Calculated properties

HCHO* → HCO* + H* on the N-terminated ε-TaN(10-11) surface was studied in harmonic transition-state theory on optB88-vdW//rev-vdW-DF2 (remark: the same calculation in rev-vdW-DF2 missed its lab check on barriers), where its lg(k_fwd/s⁻¹) at 200 °C equals 7.3, its lg(k_fwd/s⁻¹) at 300 °C equals 8.3, its lg(k_fwd/s⁻¹) at 400 °C equals 9.0, its log10 of the reverse reaction rate per site in s⁻¹ at unit coverages and 300 °C equals 1.5 and its log10 of the reactive sticking coefficient at 300 °C equals 0.0.
A surface Ge atom (bonded to 3 Ge, and to Al of the adsorbate; 0.2 Å below the adsorbate-free surface's top heavy atom) beside intact adsorbed AlEt3 on clean Ge(100)-p(2×2) with buckled dimers (adsorbed at an areal density of 0.78/nm²) was studied in r²SCAN+rVV10 (remark: at best metastable, as a reacted form is lower), where its shortest Ge-Ge bond distance equals 2.48 Å, its largest bonded Ge–Ge distance equals 2.50 Å and its d(Ge–Al_ads) equals 2.62 Å.
Within LC-ωPBE-D3(BJ)/SMD//B3LYP-D4, the aqueous cleavage of the Mo-O bond of MoO2(OH)-OMoO2OH (a cluster model of MoO3) by acid hydrolysis with H3O⁺ (no further explicit waters, etchant at 1 mol/L, hydrolysis) (remark: this method missed its lab check; includes the metal's uptake of water; the metal may hold too few waters; with so few waters the separated reactants lie too high, so the etchant seems too reactive; forms with a further bridge, which can be much lower, were left out) is found to have a G(reactant complex) − G(separated reactants) at 25 °C of -2.7 kJ/mol and a product-complex free energy at 25 °C, referenced to the free reactants of 40.3 kJ/mol.
The band of the C-C stretch of CH bonded to two C and Ru (the higher in wavenumber of 2 such; 2 modes per cell) at the reacting site before the step O-H* + O-Ru(C5H5)* → (O)2Ru* + CpH (earlier: RuCp2 binds at O-H and loses Cp as CpH) on amorphous SiO2 with 4.1 OH/nm² (in-plane cell area of 1.5 nm²) was studied in r²SCAN+rVV10 (remark: not checked against measurements; one small patch, and a learned potential made the glass), where its surface-normal component of the infrared intensity per cell equals 0.2 km/mol.
Within rev-vdW-DF2, the reaction SiH3N(CH3)2* → N(CH3)2* + SiH3* on Si-terminated tetragonal WSi2(112) precovered with 4.0 N(CH3)2 per nm² (in-plane cell area 1.24 nm²) (remark: this method missed its lab check on clean surfaces' barriers; only an estimate, as no saddle converged) is found to have an activation barrier relative to the adsorbed reactant of 1.72 eV and a transition-state energy relative to the gas-phase reactant of 1.34 eV.
A freestanding [110]-oriented nanowire, 0.92 nm in diameter, of Nb3Al (No. 223) (28-atom Al7Nb21 repeat unit, axial transport at 300 K) was studied in RPBE on rescaled r²SCAN geometries (remark: not checked against measurements; functionals differ widely on its moments), where its ballistic conductance for a Fermi level shift of -0.2 eV equals 1.65 G₀, its ballistic conductance for a Fermi level shift of -0.1 eV equals 1.39 G₀, its ballistic conductance for a Fermi level shift of +0.1 eV equals 0.976 G₀ and its ballistic conductance for a Fermi level shift of +0.2 eV equals 1.27 G₀.
An O atom (neighbours Ga at 1.78 Å (which has 4 O), Ga at 1.82 Å (4 O); 2.41 Å from the defect) at interstitial H (charge -1; as H on metal; nearest metals Ga at 1.6 Å, Ga at 1.8 Å, Ga at 2.8 Å, Ga at 2.9 Å and Ga at 3.0 Å) in amorphous Ga2O3 (a-Ga2O3) was studied in LAK ΔSCF on r²SCAN geometries (remark: not checked against measurements; a learned potential made the glass; usually not the lowest form at this charge; without the cell's charged background, about 0.2 eV higher per unit of positive charge), where its ΔBE(O 1s) relative to the O mean in the defect-free film equals -1.07 eV.
Within HISS, H interstitial in amorphous In-W-Zn-O (In:W:Zn = 3:1:2) (simulation cell of 155 atoms, sample ID 5) (remark: a learned potential made the glass; the activation energy is too high, to judge by measurements on In-Ga-Zn oxides) is found to have a minimax barrier for long-range diffusion starting at the lowest-energy site, charge state +1 of 1.36 eV.
Si on Mo at the coincident-site interface of tetragonal MoSi2 (110) and bcc Ta (110) (interfacial area of 1.06 nm² per antisite, 3:7 surface-cell matching, rotated 24.7°, strains of 1.4% and -3.1% applied to Ta) was studied in DFT-PBEsol (remark: not checked against measurements; an idealized interface, with no sites tried inside the Ta), where its E_seg at the most stable segregation site, relative to a substitutional site in bulk MoSi2 (negative if bound) equals -2.81 eV.
Within HSE06 ΔSCF on r²SCAN geometries, the complex formed by H in an interstitial position and H in an interstitial position in hexagonal GeO2 (charge 0, atom: O with 2 Ge at 1.74 to 1.75 Å, 2.2 Å from the defect) (remark: such values missed their lab check) is found to have an O 1s core-level shift relative to the perfect crystal of -0.13 eV.
CdS (No. 216) (shear plane (111), shear direction [1-10], remaining stresses zero) was studied in DFT-PBEsol (remark: the same calculation in r2SCAN missed its lab check), where its ideal shear strength τ_max (first peak of true stress vs. strain) equals 2.40 GPa.
An H atom (neighbours Zn at 1.65 Å (which has 3 O), Zn at 1.89 Å (4 O); nearest O at 2.58 and 2.71 Å) at an O vacancy holding one H (charge -1; as H on metal; the missing O was bonded to 2 Ga and 2 Zn; nearest metals Ga at 1.6 Å, Zn at 1.7 Å, Zn at 2.0 Å, Ga at 2.5 Å and Zn at 3.4 Å) in amorphous InGaZnO4 (cooled at 3 K/ps) was studied in LAK on r²SCAN geometries (remark: such values missed their lab check, which had only other elements; a learned potential made the glass; it may ionize in a larger cell; metals trap two of the electrons, and in HSE06 such forms are almost never as stable as charge +1), where its ²H QCC (C_Q) equals 0.066 MHz and its η (EFG) equals 0.11.
C on N's site with added H near the interface of Al2O3 on GaN(0001) (1.5 Å into the GaN from interface 1, the Ga face, (0001), of GaN against Al2O3) was studied in DFT-r2SCAN (remark: one site in one model; includes a wider rearrangement of the stack; its depth differs with its charge; not checked against measurements), where its binding energy Eb referenced to an isolated H atom, positive for a bound state, with the defect charge unchanged at +4 equals 3.24 eV, its binding energy Eb referenced to an isolated H atom, positive for a bound state, with the defect charge unchanged at +3 equals 2.80 eV, its binding energy Eb referenced to an isolated H atom, positive for a bound state, with the defect charge unchanged at +2 equals 2.69 eV and its binding energy relative to an isolated H atom (positive if bound) with the Fermi level at the valence band maximum of GaN equals 3.41 eV.
the second intermediate in the aqueous cleavage of the Si-O bond of SiF-O at a corner of the cube Si8O12, whose other corners bear H (a cluster model of SiO2) by HF (3 further explicit waters, etchant at 1 mol/L, associative path; at this point: adduct) was studied in B3LYP-D4/C-PCM, where its Si-O bond distance (bond to the leaving group) equals 2.021 Å.
Within r²SCAN+rVV10, the etch step (*Si)Si(OH)3 + H2O2(g) → *Si(OH) + Si(OH)4(g) (H2O2 breaking the last Si-Si back bond; once the site has reacted with 2 H2O) on H-covered Si(110) with one adatom bound to each topmost Si (simulation cell of 1.25 nm²) is found to have a ΔZPE‡ (relative to the adsorbed state) of -0.03 eV, a ZPE(TS) − ZPE(separated reactants) of 0.04 eV and a ZPE correction to E_ads (before reaction) of 0.08 eV.
Within DFT-r2SCAN, an O atom (bonded to 3 In and 1 Ga; to 2 In and 1 Ga without the defect; 3.49 Å from the defect) at an O vacancy (charge +2; the missing O was bonded to 3 In and 1 Ga; nearest metals Ga at 2.0 Å, In at 2.3 Å, In at 2.4 Å, In at 2.9 Å and In at 3.5 Å) in a-In–Ga–Zn–O with cation ratio In:Ga:Zn = 10:1:1 (remark: such values missed their lab check; a learned potential made the glass; includes a lasting rearrangement of the glass) is found to have a ¹⁷O quadrupole coupling constant (C_Q) of 3.18 MHz and a η (EFG) of 0.12.
Within HISS, an O vacancy near the interface of SiO2 on the polar faces of 4H-SiC (3.1 Å into the amorphous SiO2 from interface 1, the Si face, (0001), of 4H-SiC against SiO2, total charge 0, reaction: Si-Si + NH3 → Si-NH2 + H-Si) (remark: one path at one site in one model; the bonds that change differ from those named; an end point may not be fully relaxed; not checked against measurements) is found to have a saddle-point energy relative to the neutral site and NH3 at infinite separation of 1.98 eV.
Vacancy-mediated migration of Rh in IrAl (No. 221) (replacing aluminum, with an aluminum-site vacancy as its partner) was studied in DFT-r2SCAN (remark: not checked against measurements; the ideal crystal is unstable in this method; may not be converged with the cell's size), where its solute–vacancy binding energy (positive = attractive) equals -0.18 eV.
Within DFT-PBEsol, Al diffusion along the Σ5 (001) twist grain boundary in fcc Cu (remark: the same calculation in r2SCAN missed its lab check; may depend on the cell's width) is found to have an energy difference between the Al interstitial or interstitialcy and the most stable state of Al there of 0.63 eV.
N at the O site near the SiO2-on-Al0.25Ga0.75N polar-face interfaces (1.3 Å inside a-SiO2, from interface 1, the metal face (0001) of Al0.25Ga0.75N against SiO2, site with 1 Ga + 2 Si neighbours) was studied in HISS (remark: one site in one model; shallow levels aren't counted), where its stable charge state q at EF = EV (Al0.25Ga0.75N) equals 1 e and its q (EF at Al0.25Ga0.75N CBM) equals -1 e.
An ordered monolayer of the amine C12H27N (R-NH2 → RNH2*, R = dodecyl) on pristine Pt(111) was studied in optB88-vdW on rev-vdW-DF2 geometries (remark: not checked against measurements; a small difference, which magnifies errors), where its reaction energy per additional molecule as coverage goes from 3.75 to 4.28 nm⁻² (negative if favourable) equals -1.3 eV and its reaction energy per additional molecule as coverage goes from 4.28 to 5.00 nm⁻² (negative if favourable) equals -1.8 eV.
Within PBEsol ΔSCF on r²SCAN+rVV10 geometries, a surface In atom (bonded to 5 O, and to O of the adsorbate; 1.5 Å below the adsorbate-free surface's top heavy atom) beside reacted acetylacetone (enol) (split into C5H7O2 (on In) and H (on O)) on fluorinated (111) face of bixbyite-structured In2O3 carrying 3.4 bridging fluorine atoms per square nanometer (adsorbed at an areal density of 0.56/nm²) (remark: its lab check passed, but had no case like this; other products may be lower) is found to have an In 3d5/2 relative binding energy (substrate line set to zero) of 0.56 eV.
the pre-reaction complex of the gas-phase ligand exchange MoH2Cl2 + BH3 → MoH3Cl + BH2Cl (S = 1) was studied in ωB97X-D3(BJ), where its interatomic distance R(Mo-Cl) for the bond cleaved during the reaction equals 2.24 Å, its molybdenum-chlorine bond order from Mayer analysis for the bond that the reaction breaks equals 1.10, its interatomic distance R(B-H) for the bond cleaved during the reaction equals 1.28 Å, its boron-hydrogen bond order from Mayer analysis for the bond that the reaction breaks equals 0.65, its d(Mo–H) for the bond formed by the reaction equals 1.91 Å and its molybdenum-hydrogen bond order from Mayer analysis for the bond that the reaction forms equals 0.30.
near-interface V_O in a HfO2/SiO2/Si(110) heterostructure (in amorphous SiO2, 1.2 Å from interface 1 with the upper Si(110) face, site coordinated by 2 Si) was studied in DFT-HSE06 (remark: one site in one model; one charge is only metastable; the defect moves or rebonds away from this site; this method missed its lab check), where its (+2/0) charge transition level above the Si VBM equals -0.43 eV, its (+2/0) charge transition level below the CBM of Si equals 1.55 eV, its thermodynamic transition level ε(+2/0) relative to the valence band maximum of amorphous SiO2 equals 3.15 eV, its trap level (+2/0) below EC of a-SiO2 equals 4.32 eV, its thermodynamic transition level ε(+2/0) relative to the valence band maximum of amorphous HfO2 equals 2.43 eV and its trap level (+2/0) below EC of a-HfO2 equals 3.13 eV.
Within r²SCAN+rVV10, an orthorhombic (Pca2_1) HfO2(001) ferroelectric capacitor with W(110) electrodes at zero bias (8 cation planes thick, bcc W strained to fit the film, abrupt single-domain model, polarization counted from cubic fluorite, with 1 O removed for each outermost cation at its top interface, polarized away from the top interface, at the interface that the polarization points toward) (remark: not checked against measurements) is found to have an area-normalised count of contacts from film oxygen to electrode tungsten of 8.9 per nm², a minimum distance between O in the film and W in the electrode of 2.03 Å, an avg. contact length, film O to electrode W of 2.11 Å, an area-normalised count of contacts from film hafnium to electrode tungsten of 30.6 per nm², a minimum distance between Hf in the film and W in the electrode of 2.82 Å and an avg. contact length, film Hf to electrode W of 3.27 Å.
the reactant complex of the gas-phase oxidative addition Ru(tmm)(CO)2 + H2S → RuH(tmm)(SH)(CO)2 (singlet; tmm: trimethylenemethane) was studied in ωB97X-D3(BJ), where its ΔS(298 K, 1 bar) relative to separated reactants equals -150.3 J/(mol K) and its total Hirshfeld charge of the reactant 1 fragment equals -0.19 e.
The complex formed by a vacancy on the Al sublattice and S substituting for N in 2H-AlN (charge -1, spin 1/2, about C1 symmetry, nucleus: N with 4 Al at 1.88 to 1.90 Å, 2.89 Å from the atom with the most spin, the higher in isotropic coupling's size of 2 such) was studied in r²SCAN on HSE06 geometries (remark: in a test radical the isotropic part was over 25% off the all-electron value), where its isotropic hyperfine parameter A_iso of ¹⁴N equals 5.11 MHz and its ¹⁴N anisotropic hyperfine constant b (A∥ = a + 2b) equals 2.48 MHz.
La,H-codoped t-ZrO2 (P42/nmc) with 3.12% La on the cation sublattice and 1.56% H on the anion sublattice (fully relaxed Zr31LaO63H supercell, one special quasi-random structure) was studied in DFT-HSE06 (remark: the same calculation in r2SCAN+rVV10 missed its lab check; functionals disagree widely), where its one third of the trace of the static dielectric tensor at fixed strain equals 272.6, its lowest principal low-frequency permittivity at constant strain, electronic plus ionic equals 18.9, its intermediate principal value of the clamped static dielectric tensor equals 80.4 and its largest principal static dielectric constant at fixed strain equals 718.4.
Within DFT-HSE06, Rh substituting for Hf in ordered Hf0.5Zr0.5O2 (No. 7) (polar orthorhombic phase, Hf and Zr in alternate (001) planes, charge 0, spin 1/2, about C1 symmetry, nucleus: O with 1 Hf at 2.02 Å and 2 Zr at 2.02 to 2.13 Å, 2.81 Å from the atom with the most spin) (remark: the sign means little, as η is near 1) is found to have an oxygen-17 quadrupole coupling constant (QCC) of 0.75 MHz and a quadrupole asymmetry parameter of 0.95.
polar orthorhombic (Pca21) Hf0.5Zr0.5O2 with Sc on 12.5% of the cation sites and compensating vacancies on 3.12% of the O sites (uniform switching with polar-spacer interchange, (111) film, ε_biax = 0%, one quasirandom Hf14Zr14Sc4O62 cell) was studied in DFT-r2SCAN (remark: not checked against measurements), where its energy barrier for polarization reversal equals 38.1 meV per formula unit, its total energy change on polarization reversal with the dopant configuration frozen equals 26.4 meV per formula unit and its c-axis spontaneous polarization, half the polarization change on switching equals 39.4 μC cm⁻².
Within r²SCAN+rVV10 on rescaled r²SCAN geometries, Cl in an interstitial position in Ti5Si3 (No. 193) (in equilibrium with Cl2 at 1 bar, compound phases excluded) (remark: not checked against measurements; beyond the dilute limit, so only a formal value) is found to have a log₁₀ solubility of Cl (Cl/host atomic ratio) at 100 °C of 20.5, a log₁₀ solubility of Cl (Cl/host atomic ratio) at 400 °C of 8.9 and a log₁₀ solubility of Cl (Cl/host atomic ratio) at 800 °C of 3.5.
Within DFT-r2SCAN, an O atom (bonded to 3 In and 1 Zn; 3.60 Å from the defect) at an O vacancy holding one H (charge +1; as H on metal; the missing O was bonded to 2 In and 2 Zn; nearest metals In at 1.8 Å, In at 2.1 Å, Zn at 2.4 Å, Zn at 2.7 Å and Zn at 2.9 Å) in a-In–Ga–Zn–O with cation ratio In:Ga:Zn = 5:1:6 (remark: such values missed their lab check; a learned potential made the glass; includes a lasting rearrangement of the glass) is found to have a ¹⁷O quadrupole coupling constant (C_Q) of -1.97 MHz and a η (EFG) of 0.74.